Simulation summary

reactant complex of the gas-phase abstraction Pt(acac)2 + CH3 → Pt(CH3C(O)CHC(CH2)O)(acac) + CH4, doublet; acac: acetylacetonate; ωB97M-V//ωB97X-D3(BJ) (remark: not checked against measurements); H_rel (298 K, separated reactants as zero) -5.4 kJ/mol
the aqueous cleavage of the Si-N bond of SiF3-NHSiF3 (a cluster model of silicon nitride) by HF, 3 further explicit waters, etchant at 1 mol/L, associative path; r²SCAN-D4/SMD//B3LYP-D4 (remark: this method missed its lab check; in ωB97M-V/SMD it lies below a neighboring minimum, so is no barrier from that side); G(TS3, H transfer) − G(isolated reactants) at 25 °C -8.3 kJ/mol
GaN (gallium nitride), Be–In complex (Be(Ga)–In(Ga)), charge 0, spin 1/2, about C1 symmetry, nucleus: Be with 3 N at 1.68 to 1.72 Å, part of the defect, 2.67 Å from the atom with the most spin; PBEsol on HSE06 geometries; isotropic part of the beryllium-9 hyperfine coupling tensor -0.23 MHz; ⁹Be anisotropic hyperfine parameter b (A∥ = a + 2b) -0.31 MHz; ⁹Be nuclear quadrupolar coupling constant C_Q 1.98 MHz; Voronoi atomic spin population ρ 0.003 electrons
TiO2(001) (anatase, hydroxylated, terminal OH at 4.7 nm⁻²), surface Ti atom (bonded to 5 O, and to O of the adsorbate; 1.6 Å below the adsorbate-free surface's top heavy atom) beside the adsorbed product of the step O-Ti(NMe2)3* + O3 → O-Ti(NMe2)2(NMeCH2-OOOH)* (earlier: Ti(NMe2)4 binds at O-H and loses NMe2 as HNMe2), surface concentration Γ = 0.78 nm⁻²; r²SCAN ΔSCF on r²SCAN+rVV10 geometries (remark: its lab check passed, but had no case like this; the real surface's full reconstruction is left out; the product may have lower forms; less sure for a transition metal in a compound); Ti 2p3/2 initial-state shift vs. the substrate line -0.15 eV
CH2C(ads) → CHC(ads) + H(ads) on Al/Cu-terminated η2-CuAl(001) in the b < c < a axis setting; harmonic transition-state theory on optB88-vdW//rev-vdW-DF2 (remark: the same calculation in rev-vdW-DF2 missed its lab check on barriers); log10 of the forward rate constant in s⁻¹ at 200 °C 2.8; log10 of the forward rate constant in s⁻¹ at 300 °C 4.6; log10 of the forward rate constant in s⁻¹ at 400 °C 5.8; log10 k_b (s⁻¹ per site, unit coverages) at 300 °C 7.4
the reaction CH3CCH* → CH3CC* + H* on Al/Ru-terminated RuAl(110); RPBE//rev-vdW-DF2; activation energy from the adsorbed reactant 0.91 eV; E_TS − E(gas-phase reactant) -1.20 eV
CoSi2 (cobalt disilicide) (space group Fm-3m, no. 225), disorder due to antisite defects, LRO parameter S = 0.74 (S = 1 ordered, S = 0 random), ferromagnetic starting moments, static lattice, direction-averaged, two-current model with spin channels in parallel; PBEsol + Kubo-Greenwood (remark: not checked against measurements; spin mixing could raise it; not fully relaxed); residual (zero-temperature) resistivity 154 μΩ·cm
gas-phase dissociative electron attachment e⁻ + YCl2(NEt2) → YCl(NEt2)⁻ (rearranged) + Cl; PBE0-D3(BJ)//ωB97X-D3(BJ) (remark: not checked against measurements); minimum energy thermochemically required for the reaction at 0 K 4.45 eV
hydroxylated wurtzite ZnO(0001) with a bridging OH density of 5.6 × 10¹⁴ cm⁻², surface O atom (bonded to H and Zn; accepting an H bond from O; 0.2 Å above the adsorbate-free surface's top heavy atom) beside the adsorbed product of the step O-H* + SnBr4 → O-SnBr3* + HBr, surface concentration Γ = 0.92 nm⁻²; r²SCAN ΔSCF on r²SCAN+rVV10 geometries (remark: its lab check passed, but had no case like this; the slab has an unscreened polarization field; the product may have lower forms); final-state contribution to the O 1s core-level shift relative to the substrate peak 1.05 eV
[Ta(C9H6NO)(OH)4] species in an aqueous medium, octahedral, singlet, ligand bound by 1 phenolic O and 1 ring N; ligand, in any protonation state: 8-hydroxyquinolinate; B3LYP-D4/C-PCM with 12 explicit outer waters; mean bond length from Ta to the ligand's phenolic O 2.054 Å; mean Ta–N_ring bond distance 2.350 Å; ⟨r(Ta–O_OH)⟩ 1.951 Å; number of hydrogen bonds donated to outer-sphere water molecules 4; total number of HBs accepted from the outer solvating waters 4
bare Ti(0001), C atom (in C5H14NSi; bonded to 3 H and N) of reacted SiMe3(NMe2) (split into C5H14NSi (on Ti) and H (on Ti)), coverage 0.84 per nm²; r²SCAN ΔSCF on r²SCAN+rVV10 geometries (remark: its lab check passed, but had no case like this; other products may be lower); C 1s core-level binding energy relative to E_F (calibrated against one experimental peak) 285.89 eV
NbSi2 (niobium disilicide) (space group P6222, no. 180), Zr diffusing by the vacancy mechanism, occupying the Nb lattice site, associated with a missing Nb atom; optB86b-vdW on r²SCAN geometries (remark: the same calculation in r2SCAN missed its lab check; an upper bound); activation energy for diffusion with a frozen-in vacancy concentration 4.59 eV
reaction Ir(MeCp)(cod)* + O* → Ir(cod)* + cyclo[C(CH3)(O)CHCHCHCH]* on Ir(111) precovered with 5.0 O per nm², 1.61 nm² cell, cod: 1,5-cyclooctadiene; RPBE//rev-vdW-DF2 (remark: the barrier may be too high, as the path starts above the reactants' lowest state; the path may rise further; only an estimate, as no saddle converged); ΔE‡ from the separately adsorbed reactants 2.78 eV
gas-phase ligand-exchange reaction W(CH3)3Br2 + Al(CH3)3 → W(CH3)4Br + Al(CH3)2Br; transition-state theory with Eckart tunneling on PBE0-D3(BJ)//ωB97X-D3(BJ) (remark: not checked against measurements; overstated, as the saddle lies below the reactants; strong spin-orbit coupling is left out); log10 of the high-pressure-limit rate constant (cm³ molecule⁻¹ s⁻¹) at 100 °C -14.6; log10 of the high-pressure-limit rate constant (cm³ molecule⁻¹ s⁻¹) at 200 °C -14.7; log10 of the high-pressure-limit rate constant (cm³ molecule⁻¹ s⁻¹) at 300 °C -14.7; log10 of the high-pressure-limit rate constant (cm³ molecule⁻¹ s⁻¹) at 400 °C -14.7
amorphous In-Zn oxide (In:Zn = 1:1), O atom (neighbours Zn at 1.99 Å (which has 4 O), In at 2.13 Å (5 O), In at 2.14 Å (5 O), In at 2.15 Å (5 O); 2.81 Å from the defect) at an O vacancy (charge +2; the missing O was bonded to 3 In and 1 Zn; nearest metals In at 2.0 Å, Zn at 2.2 Å, In at 2.4 Å, In at 2.5 Å and In at 3.5 Å), 1 eV broadening, energy scale calibrated to ZnO's measured peak; r²SCAN with half a core hole (remark: not checked against measurements; a learned potential made the glass); O K-edge XANES peak height (absolute cross section, peak 1 of 2) 0.99 Mb; cross section at the 2nd of 2 maxima in the O K-edge NEXAFS 1.12 Mb
GeH2(GeH3)-H + H2O2 + HF in water, oxidation at the Ge-H bond (cluster model of germanium), one-step oxidation by 1 molar preassociated etchant with 3 added explicit waters; ωB97M-V/SMD//B3LYP-D4 (remark: this method missed its lab check); Gibbs free energy of the reactant complex relative to the separated reactants at 25 °C 23.5 kJ/mol; product-complex free energy at 25 °C, referenced to the free reactants -342.6 kJ/mol
reaction Al(acac)(CH3)* → Al(acac)* + CH3* on Al/Cu-terminated θ-CuAl2(101), acac: acetylacetonate; harmonic transition-state theory on r²SCAN+rVV10//rev-vdW-DF2 (remark: the same calculation in rev-vdW-DF2 missed its lab check on barriers); log10 of the forward rate constant in s⁻¹ at 200 °C 4.1; log10 of the forward rate constant in s⁻¹ at 300 °C 5.6; log10 of the forward rate constant in s⁻¹ at 400 °C 6.7; log10 k_b (s⁻¹ per site, unit coverages) at 300 °C 9.9
Rh (space group Fm-3m), randomly placed Ru atoms on Rh sites, 12.0 per 100 lattice sites; r²SCAN on PBEsol geometries; N(E_F) 1.1 states/(eV atom)
clean TiN(100), C atom (in C4H10O3P; bonded to 3 H and C) of reacted BuPO3H2 (split into C4H10O3P (on Ti) and H (on Ti)), surface concentration Γ = 0.56 nm⁻²; r²SCAN on r²SCAN+rVV10 geometries (remark: other products may be lower; the hole is probably overscreened in this small cell; a charge-transfer final state, so the main line may lie higher); Bader charge on C in the core-hole state, including the charge of the hole -1.20 e; change in adsorbate Bader electron population from the ground state to the core-hole state (overestimates electron transfer) 0.64
N_O near the a-HfO2/a-In3GaZn2O8 interface, d = 2.6 Å from interface 1 into a-In3GaZn2O8, first shell 3 In / 1 Zn; TASK (remark: one site in one model; a metastable level in HSE06; the glass itself may hold the carrier; the same calculation in HSE06 missed its lab check); (0/-1) charge transition level above the VBM of amorphous In3GaZn2O8 0.52 eV
clean MgO(100), surface Mg atom (bonded to 5 O, and to I of the adsorbate; level with the adsorbate-free surface's top heavy atom; one of 2 alike) beside intact adsorbed SiH2I2, surface concentration Γ = 0.71 nm⁻²; r²SCAN ΔSCF on r²SCAN+rVV10 geometries (remark: its lab check passed, but had no case like this); Mg 2p3/2 CLS relative to the substrate component 0.71 eV; Mg 2p3/2 initial-state shift vs. the substrate line 0.66 eV; final-state contribution to the Mg 2p3/2 core-level shift relative to the substrate peak 0.05 eV
β-Si3N4 (0001) face with 6.0 Si–H/nm² plus 6.0 NH/nm², recoil ejection of N from the surface, 1.50 nm² slab at 0 K, N launched along the outward normal from 1.01 Å below the top atom, 3 bonds to substrate Si; PBEsol on r²SCAN geometries (remark: not checked against measurements); single-point removal energy of neutral N with no geometry optimization 11.35 eV
Pd2Si (palladium silicide) (space group P-62m, no. 189), Fe2P-type, uniaxial tension along [0001], other stress components relaxed; RPBE (remark: the same calculation in r2SCAN missed its lab check; in r2SCAN an instability sets in before the peak); tensile σ_ideal (first true-stress peak) 20.4 GPa
Si (silicon), Sb–Te complex (Sb(Si)–Te(Si)), overall spin moment 1 μB when the defect charge is +2, 0 μB when it is +1; DD-r²SCAN (remark: it has rearranged away from the named sites; the pair isn't bound at some charges; such values missed their lab check); classical (Franck-Condon) emission energy for radiative electron capture at charge +2 0.60 eV; E_abs for hole photoemission to the valence band from q = +2 (vertical) 0.54 eV